Computed values

We ran vdW-DF-cx on cubic lithium hydride [Fm-3m, No. 225] and found that its total magnetic moment per atom is 0.00 μ_B/atom.